DFT results

| compound | space group | functional | remark | average volume per atom [Å³/atom] |
|---|---|---|---|---|
| Sc₄BiTe₂Se | No. 139 | PET-OMat-S (machine-learned potential) | - | 24.9 |
| YSc₂N₃ | No. 63 | PBEsol | - | 14.3 |
| Ba₁₂Sr₁₀CaMg | No. 12 | PBEsol | doubtful: it relaxed to a cell whose proportions differ from the given one's by over 8% | 53.2 |
| TiNb₅Co₃Ni₃ | No. 44 | PBEsol | - | 13.6 |
| Cu₂I₃ | No. 9 | PBEsol | - | 29.0 |
| Pb2CdSn2S5 | R-3m | PBEsol | - | 23.7 |
| Li2Cd2Ag | P4/m | r2SCAN | - | 17.8 |
| RhCo₄ | No. 166 | r2SCAN | - | 11.6 |
| CsHfTe₂ | No. 160 | r2SCAN | - | 34.3 |
| Mn₂GeO₄ | No. 55 | r2SCAN | not the ground state | 10.3 |
| SrAu₂SiSe₄ | No. 23 | PBEsol | - | 25.4 |
| GaAlAsSb | Pmm2 | MACE-MPA-0 (machine-learned potential) | - | 26.4 |